DFT results

| crystal | space group | case | functional | E_g of the adopted band structure in HSE06 with spin-orbit interaction [eV] |
|---|---|---|---|---|
| SnSi2S6 | C2/c, no. 15 | - | r2SCAN's bands fitted to HSE06's (with spin-orbit coupling) | 2.72 |
| InGaN2 | I-42d, no. 122 | - | r2SCAN's bands fitted to HSE06's (with spin-orbit coupling) | 1.50 |
| Li2Tl2GeTe4 | Ibam | temperature: 600, bands: hse06, carriers: electrons, doping: 19 | r2SCAN's bands fitted to HSE06's (with spin-orbit coupling) | 0.77 |
| MgCdZn2O4 | Pc, no. 7 | temperature: 900, bands: hse06, carriers: electrons, doping: 19 | r2SCAN's bands fitted to HSE06's (with spin-orbit coupling) | 2.60 |
| LaBi3Te6 | P21/m, no. 11 | - | r2SCAN's bands fitted to HSE06's (with spin-orbit coupling) | 0.23 |
| chalcopyrite silver aluminum sulfide | - | temperature: 600, bands: hse06, carriers: holes, doping: 19 | r2SCAN's bands fitted to HSE06's (with spin-orbit coupling) | 3.13 |
| MgCdSi2As4 | I-4, no. 82 | - | r2SCAN's bands fitted to HSE06's (with spin-orbit coupling) | 1.85 |
| PbBi2S4 | Pnma | - | r2SCAN's bands fitted to HSE06's (with spin-orbit coupling) | 1.03 |
| Cu2CdSiSe4 | I-42m, no. 121 | temperature: 300, bands: hse06, carriers: holes, doping: 19 | r2SCAN's bands fitted to HSE06's (with spin-orbit coupling) | 1.45 |
| Zn3BeS4 | I-42m, no. 121 | temperature: 600, bands: hse06, carriers: electrons, doping: 19 | r2SCAN's bands fitted to HSE06's (with spin-orbit coupling) | 4.03 |
| LuZn3N3 | P63/mmc, no. 194 | - | r2SCAN's bands fitted to HSE06's (with spin-orbit coupling) | 1.68 |
| Sb2TeSe2 | R-3m, no. 166 | - | r2SCAN's bands fitted to HSE06's (with spin-orbit coupling) | 0.19 |
| Ga7AlAs8 | F-43m | - | r2SCAN's bands fitted to HSE06's (with spin-orbit coupling) | 1.36 |
| Cd3BeS4 | Pmn21, no. 31 | temperature: 900, bands: hse06, carriers: holes, doping: 19 | r2SCAN's bands fitted to HSE06's (with spin-orbit coupling) | 2.78 |
| CuAu-ordered silver indium sulfide | - | - | r2SCAN's bands fitted to HSE06's (with spin-orbit coupling) | 1.32 |
| La3CuO6 | P2/m | - | r2SCAN's bands fitted to HSE06's (with spin-orbit coupling) | 2.28 |
| Ga2SiSe | I-42d | - | r2SCAN's bands fitted to HSE06's (with spin-orbit coupling) | 1.69 |
| KAgZrTe3 | P21/m | - | r2SCAN's bands fitted to HSE06's (with spin-orbit coupling) | 0.45 |
| Ga4Sb2S9 | P-3c1, no. 165 | - | r2SCAN's bands fitted to HSE06's (with spin-orbit coupling) | 0.88 |
| half-Heusler ScNiSb | F-43m, no. 216 | - | r2SCAN's bands fitted to HSE06's (with spin-orbit coupling) | 0.35 |
| Zn2SbI | I-42d | - | r2SCAN's bands fitted to HSE06's (with spin-orbit coupling) | 1.82 |
| Mg2GaSbO6 | R3, no. 146 | - | r2SCAN's bands fitted to HSE06's (with spin-orbit coupling) | 4.45 |
| HgZnSeS | R3m, no. 160 | - | r2SCAN's bands fitted to HSE06's (with spin-orbit coupling) | 1.18 |
| Al2CO | R-3m | - | r2SCAN's bands fitted to HSE06's (with spin-orbit coupling) | 1.76 |